Simulation summary

| Compound | Space group | Case | Functional | Remark | Result |
|---|---|---|---|---|---|
| a free-standing (001) film of 6 cation layers cut from antipolar orthorhombic (Pbca) ZrO2 | - | indexed on a 10.1 × 5.3 × 5.1 Å cell, bare, doped with 2 N for O and 1 O vacancy per 53 Å² cell, dopants in the outermost cation layer | r2SCAN on r2SCAN+rVV10 geometries | the same calculation in r2SCAN+rVV10 missed its lab check; includes a lasting rearrangement of the host; the doped film is only metastable with the dopants in the middle; includes a rearrangement of a face with the dopants in the middle | segregation energy from the film's middle (negative if favorable) -0.481 eV per N |
| antipolar orthorhombic (Pbca) ZrO2 with La on 6.25% of the cation sites, compensating vacancies on 1.56% of the O sites and uncompensated vacancies on 3.12% of the O sites | - | stress-free, one quasi-random Zr30La2O61 cell | r²SCAN | not checked against measurements | shortest edge of the pseudocubic cell 5.063 Å; middle edge of the pseudocubic cell 5.130 Å; longest edge of the pseudocubic cell 5.295 Å |
| amorphous solid Ru<sub>30</sub>Ta<sub>45</sub>C<sub>25</sub> | - | liquid-quenched, without atomic vibrations | LDA + Kubo-Greenwood on PBEsol geometries | the same calculation in r2SCAN missed its lab check on glasses; a learned potential made the glass | residual resistivity 173 μΩ cm |
| CH<sub>3</sub>CH<sub>2</sub>CH<sub>2</sub>C/Rh(100) | - | - | rev-vdW-DF2 | - | net Bader charge on the adsorbate -0.32 e; work function change on adsorption (one adsorbate per 1.16 nm²) -0.52 eV; highest harmonic wavenumber of the adsorbate 3011 cm-1 |
| rearranged amorphous InGaZnO<sub>4</sub> with OH | - | recoil ejection of H from the surface, H recoil perpendicular to and away from the surface, outermost site, 1 H–O surface bond, cell area 1.16 nm², 0 K | r²SCAN | not checked against measurements; a learned potential made the glass | frozen-atom removal energy (to take neutral H far away with every atom frozen) 5.12 eV |
| amorphous 5:1:3 indium-gallium-zinc oxide | - | Zn atom (bonded to 4 O at 1.93 to 2.02 Å), sample 5, generated by quenching, no defect introduced | r2SCAN with semicore states | such values missed their lab check; a learned potential made the glass; the sign means little, as η is near 1 | quadrupole coupling C_Q of ⁶⁷Zn 23.1 MHz |
| hydroxylated (001) surface of anatase TiO<sub>2</sub>, bearing 4.7 terminal OH groups per square nanometre | - | reaction O-H* + O-Ti(NEtMe)3* → (O)2Ti(NEtMe)2* + HNEtMe (later ligand exchange; following O-H* + Ti(NEtMe)4 → O-Ti(NEtMe)3* + HNEtMe; the grafted Ti is bonded to one O of the surface), 1.28 nm² slab cell | RPBE//r2SCAN+rVV10 | r2SCAN+rVV10 missed its lab check on barriers; may be largely strain; the forward barrier counts from a state in which a bond has already changed; the starting surface has a lower form | activation barrier (from an intermediate) 0.22 eV; reverse barrier (from an intermediate) 0.17 eV; overall barrier (largest rise from any state to a later one, desorption included) 0.24 eV |
| β-Si<sub>3</sub>N<sub>4</sub>(10-10) slab capped with 4.5 NH<sub>2</sub>/nm² and 4.5 NH/nm² | - | etch step (*N)2Si(OH)2 + H2O(g) → (*N)Si(OH)3 + *NH (H2O breaking the Si-N back bond, with a neighbouring group of the surface as the proton's relay; once the site has reacted with 1 H2O), periodic slab with a lateral area of 1.32 nm² | HSE06-D3(BJ)//r2SCAN+rVV10 with a CCSD(T) cluster correction | not checked against measurements | adsorption energy before reaction (negative if bound) -0.60 eV; reaction energy (from the separated reactants to the product) -0.20 eV |
| HF-assisted aqueous peroxyacetic acid oxidation of Si-H in the Si(SiH<sub>3</sub>)F<sub>2</sub>-H model cluster of silicon | - | 3 more explicit waters, c(etchant) = 1 mol/L, etchant preassembled, oxidation in multiple steps | ωB97M-V/SMD//B3LYP-D4 | this method missed its lab check | Gibbs energy of the reactant complex relative to the separated reactants (25 °C) 19.3 kJ/mol; Gibbs energy of the intermediate relative to the separated reactants (adduct, 25 °C) 36.7 kJ/mol; Gibbs energy of the second transition state relative to the separated reactants (H-O forms, Si-H breaks, O-O breaks and H transfer, 25 °C) 77.7 kJ/mol; Gibbs energy of the product complex relative to the separated reactants (25 °C) -444.0 kJ/mol |
| a C dangling bond (backed by three Si, a C adatom over a second-layer C) near the interface of SiO2 on the polar faces of 4H-SiC | - | 0.5 Å into the amorphous SiO2 from interface 1, the Si face, (0001), of 4H-SiC against SiO2, total charge 0, reaction: among the atoms of C• + H2O, a step that breaks Si-C and O-H and forms C-H | r2SCAN+rVV10 | one path at one site in one model; a more direct path may be much lower; not checked against measurements | reverse barrier 3.27 eV |
| SiO2 on relaxed Si0.25Ge0.75(001) | - | added F atom (bonded to 1 Ge at 1.76 Å; 0.2 Å into the amorphous SiO2 from the interface) at a Ge dangling bond (backed by two Si and one Ge) with added F (charge 0; 0.6 Å into the Si0.25Ge0.75 from the interface) in a stack | PBEsol ΔSCF on HSE06 geometries | atoms' shifts narrowly missed their lab check; one small model of the interface; the alloy is an ordered stand-in | core-level F 1s binding energy (from the valence band maximum of Si0.25Ge0.75, calibrated to one measured line) 684.19 eV |
| TiN(001)/amorphous SiO<sub>2</sub>/TiN(001) with an excess of 1.7 O atoms nm⁻² | - | O atom (bonded to 2 Si at 1.68 to 1.71 Å and 1 Ti at 2.54 Å; 2.3 Å from the defect's centre; 2.3 Å into the amorphous SiO2 from the electrode's outer plane) at an O vacancy (2.0 Å into the amorphous SiO2 from the electrode's outer plane) in a stack | LAK ΔSCF on r2SCAN geometries | atoms' shifts narrowly missed their lab check; one small model of the interface; the shift's zero is unsure by a few tenths of an eV | core-level O 1s binding-energy shift (relative to the mean line 3 to 5.5 Å from the metal in the amorphous SiO2 without the defect) -0.20 eV |
| hexagonal La2O3 | P-3m1 | Al on La's site next to a vacancy of O, charge -2, spin 1, on the O site with 4 La at a mean 2.39 Å, about C1 symmetry, nucleus: La with 6 O at 2.38 to 2.84 Å, with the most spin | DD-PBE0 on HSE06 geometries | the ground state is unsure; probably depends on the cell's size | net spin on the atom (in its Voronoi cell) 0.177 electrons |
| InSb (F-43m) with Be replacing 6.25% of the In atoms (9.0×10²⁰ cm⁻³) | - | neutral dopant repeated periodically, cell clamped at the dopant-free r2SCAN+rVV10 lattice, SO coupling ignored | LAK on r2SCAN geometries | not checked against measurements | Fermi level below the valence band edge 0.296 eV; Fermi level below the conduction band edge 0.669 eV |
| the reaction Al(CH3)2Cl* → Al(CH3)Cl* + CH3* on Al/Ir-terminated IrAl(110) precovered with 2.9 CH2CHCH2 per nm² | - | 1.02 nm² cell | r2SCAN+rVV10//rev-vdW-DF2 | the same calculation in rev-vdW-DF2 missed its lab check on clean surfaces' barriers; no saddle, and the path may rise further | energy of the proposed path's top above the adsorbed reactant 0.43 eV; energy of the proposed path's top relative to the gas-phase reactant -1.69 eV |
| the reaction Ir(C2H4)2(acac)* → Ir(CH3C(O)CC(CH3)O)(C2H4)2* + H* on Ir(111) precovered with 15.5 Zn per nm² | - | 1.61 nm² cell, acac: acetylacetonate | harmonic transition-state theory on r2SCAN+rVV10//rev-vdW-DF2 | the same calculation in rev-vdW-DF2 missed its lab check on clean surfaces' barriers; the barrier may be far too high, as the path may not begin at the reactant's lowest pose; may be too fast, as any rise to the separated fragments isn't counted | log10 of the forward rate constant in s⁻¹ (200 °C) 0.7; log10 of the forward rate constant in s⁻¹ (300 °C) 2.7; log10 of the forward rate constant in s⁻¹ (400 °C) 4.1; log10 of the reaction probability per collision from the gas (300 °C) -6.9 |
| reaction TiI4* → TiI3* + I* on Al-terminated γ-TiAl(110) precovered with 8.8 CH3 per nm² | - | simulation cell of 1.37 nm² in the surface plane | rev-vdW-DF2 | this method missed its lab check on clean surfaces' barriers; the surface itself rearranges; the layer rearranges into a lower form than its reference; the layer has a lower arrangement that the search missed; counts from the reactant's rearranged layer; the search may have missed a lower arrangement of the layer; may include a further rebuilding of the surface; the layer is metastable; DFT didn't follow the whole path | activation barrier from the adsorbed reactant 0.48 eV |
| 4H-SiC | - | S<sub>C</sub>–Be<sub>Si</sub>, 4H polytype, charge +1, spin 1/2, on the hexagonal site of Si and the quasi-cubic site of C, about C1 symmetry, nucleus: Si with 4 C at 1.87 to 1.89 Å, 1.87 Å from the atom with the most spin, the lower in isotropic coupling's size of 2 such | HSE06 | the isotropic part lacks core polarization | principal ²⁹Si hyperfine value (smallest in size) 23.3 MHz; principal ²⁹Si hyperfine value (middle in size) 24.0 MHz; principal ²⁹Si hyperfine value (largest in size) 25.3 MHz |
| amorphous 2:1:3 indium-gallium-zinc oxide | - | O atom (bonded to 4 Zn; 2.65 Å from the defect) at an O vacancy holding one H (charge -1; as H on metal; the missing O was bonded to 2 In and 2 Zn; nearest metals Zn at 1.5 Å, In at 1.7 Å, Zn at 2.1 Å, In at 2.5 Å and In at 3.5 Å) | r²SCAN | such values missed their lab check; a learned potential made the glass; it may ionize in a larger cell; metals trap two of the electrons, and in HSE06 such forms are almost never as stable as charge +1; the sign means little, as η is near 1 | quadrupole coupling C_Q of ¹⁷O 1.24 MHz; field-gradient asymmetry η 0.92 |
| amorphous 2:3:1 indium-gallium-zinc oxide | - | In atom (neighbours O at 2.05, 2.09, 2.11, 2.15 and 2.24 Å; nearest metal Ga at 2.95 Å; 2.57 Å from the defect) at an O vacancy with one H 3.0 Å away (charge 0; as H on metal; the missing O was bonded to 2 In, 1 Ga and 1 Zn; the metals nearest to the vacant site are In at 1.9 Å, In at 2.0 Å, In at 2.6 Å, In at 2.9 Å and In at 3.4 Å) | HSE06 on r2SCAN geometries | a learned potential made the glass; the structure isn't a minimum in HSE06; this form is never the stable one in HSE06 | net s spin on the atom (in its PAW sphere) 0.001 electrons; net p spin on the atom (in its PAW sphere) -0.001 electrons; net d spin on the atom (in its PAW sphere) 0.001 electrons |
| an O vacancy holding one H in amorphous In-Ga-Mg oxide (In:Ga:Mg = 1:1:1) | - | charge -1, with H bonded to In at 1.80 Å, Mg at 2.37 Å, and 2.71 Å from the nearest O | r²SCAN | a learned potential made the glass; this method's wavenumbers just missed their lab check | highest harmonic wavenumber of H 1478 cm-1; Bader charge of H -0.48 e |
| amorphous 5:1:6 indium-gallium-zinc oxide | - | In atom (neighbours O at 2.00, 2.04, 2.06 and 2.18 Å; nearest metal In at 3.30 Å; 2.56 Å from the defect) at interstitial H (charge +1; as a hydroxyl; nearest metals Zn at 2.4 Å, Zn at 2.4 Å, In at 2.6 Å, Ga at 2.7 Å and In at 2.9 Å) | LAK on r2SCAN geometries | such values missed their lab check, which had only other elements; a learned potential made the glass | quadrupole coupling C_Q of ¹¹⁵In 338 MHz; field-gradient asymmetry η 0.68 |
| diamond cubic Si | - | O<sub>Si</sub>, net magnetization 0 μB (q = 0), 1 μB (q = -1) | HSE06 | it has rearranged away from the named sites | mass-weighted displacement ΔQ between the charge states (0/-1) 2.48 amu^½ Å; largest displacement of an atom between the charge states (0/-1) 0.21 Å |
| tetragonal SrTiO<sub>3</sub> | - | Cu<sub>Ti</sub>, net magnetization 2 μB (q = -1), 1 μB (q = -2) | HSE06 | depends on the cell's size; may include a distortion of the host itself; such energies were too low in their lab check | vertical emission energy if radiative (electron capture at charge -1) 1.10 eV; vertical photoionization energy (electron release from charge -2) 3.07 eV; vertical emission energy if radiative (hole capture at charge -2) 0.29 eV; vertical photoionization energy (hole release from charge -1) 2.26 eV |